Simulation summary

- Li (I4/mmm, No. 139): GGA-PBEsol bulk modulus 14 GPa [observed: Li (Im-3m): bulk modulus 11.5 GPa (compressibility)]
- Cu6GdLaCa (P63/mmc, No. 194): r²SCAN bulk modulus 71 GPa
- Pd2FeTi (I4/mmm, No. 139): SevenNet-l3i5 (machine-learned potential) bulk modulus 206 GPa
- Al2Ag8P (C2/m, No. 12): PET-OMat-S (machine-learned potential) bulk modulus 81 GPa